DFT results

We ran PBEsol on SnZnS2 [P-3m1] and found that its bulk elastic modulus is 72 GPa.

When CaZn [Pnma] is calculated with HISS, the bulk elastic modulus is 30 GPa.

We ran OFR2 on Y3GaSe2 [Immm] (at 6 GPa) and found that its density of states N(E) averaged over approximately E_F ± 0.2 eV is 0.210 states/eV per atom.

We ran PBEsol on Mg2GaVO6 [R3] (fixed Mg2InVO6 cell) (remark: without LO-TO splitting) and found that its top zone-centre optical mode is 722 cm^-1.

We ran PBEsol on ScAuLiAl [F-43m] and found that its E_form is -0.7 eV/atom.

We ran r2SCAN on Pt5Ga3 [Pbam] and found that its maximum first-shell bond length around gallium is 3.098 Å.

When Pb2CdS2Se [Immm] is calculated with r2SCAN+SOC (remark: doubtful: it includes the strain energy of another functional's geometry), the relative energy E_rel (reference: Imm2 ordering) is 5.407 meV per atom.

We ran r2SCAN on Ti2CuAl [Pmmm] and found that its density of states N(E) averaged over approximately E_F ± 0.2 eV is 0.779 states/eV per atom.

We ran rMGGAC on NbO [Pm-3m] (under uniaxial strain of -0.75% in the [111] direction) and found that its density of states N(E) averaged over approximately E_F ± 0.2 eV is 0.339 states/eV per atom.

When CuSiO3 [R3c] is calculated with mBEEF, the largest on-site spin moment is 0.649 μB.

We ran HSE06 on KYO2 [P63/mmc] (pressure: 10 GPa) and found that its theoretical E_g (direct) is 5.910 eV.

When Ru3Rh2Co7 [P3m1] is calculated with r2SCAN, the density of states N(E) averaged over approximately E_F ± 0.4 eV is 0.971 states/eV per atom, the spin polarization near the Fermi level is -29.81 % and the largest on-site spin moment is 2.002 μB.

When Be3Zn4S5Se2 [R3m] is calculated with MACE-MPA-0 (machine-learned potential), the c44 is 31.79 GPa, the Poisson's ratio from the Hill-averaged bulk and shear moduli is 0.292, the polycrystalline longitudinal sound velocity is 5.790 km s⁻¹, the aggregate shear-wave velocity V_S is 3.135 km s⁻¹ and the Debye temperature Θ_D from the average sound velocity is 392.3 K.

When α-CV2 (pressure: 5 GPa) is calculated with PBEsol, the 589 nm reflectivity is 58.21 %, the real part of the complex refractive index at 589 nm is 3.673, the extinction coefficient k at 589 nm is 3.650, the real part of the complex refractive index at 193 nm is 1.920 and the extinction coefficient k at 193 nm is 2.827.

We ran HSE06 on CaZnGa3 [I-4m2] and found that its c33 is 139.7 GPa, its c44 is 45.03 GPa, its Poisson's ratio from the Hill-averaged bulk and shear moduli is 0.212, its polycrystalline longitudinal sound velocity is 4.651 km s⁻¹, its aggregate shear-wave velocity V_S is 2.810 km s⁻¹ and its Debye temperature Θ_D from the average sound velocity is 343.3 K.

When Mo2FeB2 [P4/mbm] (biaxially strained by +1.6% in the (110) plane) is calculated with mBEEF, the density of states N(E) averaged over approximately E_F ± 0.2 eV is 0.463 states/eV per atom, the spin polarization near the Fermi level is 8.20 % and the largest on-site spin moment is 2.116 μB.

We ran PET-OMat-S (machine-learned potential) on HfPd2CoSi4 [Pm] (remark: doubtful: it relaxed to a cell whose proportions differ from the given one's by over 8%) and found that its E_form is -0.5 eV/atom.

We ran PBEsol on Au5Al3 [Cmmm] (remark: without LO-TO splitting) and found that its top zone-centre optical mode is 294 cm^-1.

When YCoGa5 [P4/mmm] is calculated with PBEsol, the volume per atom is 17 Å^3/atom.

We ran SCAN on Mo4AlGeC2 [P-6m2] (on the lattice of Nb4AlGeC2) and found that its density of states N(E) averaged over approximately E_F ± 0.2 eV is 0.572 states/eV per atom.

When NaGaTe2 [P-4m2] ((001) in-plane biaxial strain of +1%, no out-of-plane cell relaxation) is calculated with PBE0, the theoretical E_g (direct) is 1.796 eV and the median energy of optical transitions is 5.876 eV.

We ran r2SCAN on CaYZn2Ga2 [P-3m1] and found that its lattice constant a is 4.398 Å, its c is 7.459 Å, its theoretical density is 5.306 g/cm³, its mean nearest-neighbor separation is 2.742 Å, its minimum distance from Y to its nearest neighbors is 3.047 Å and its maximum first-shell bond length around yttrium is 3.055 Å.

When Al2B4PAs5 [Cm] is calculated with SevenNet-l3i5 (machine-learned potential), the volume per atom is 16 Å^3/atom.

We ran EAM (force field) on L12 PdCu3 [Pm-3m] (-0.75% uniaxial strain along [110]) and found that its elastic strain energy is 0.197 meV per atom and its uniaxial normal stress (compression negative) is -0.688 GPa.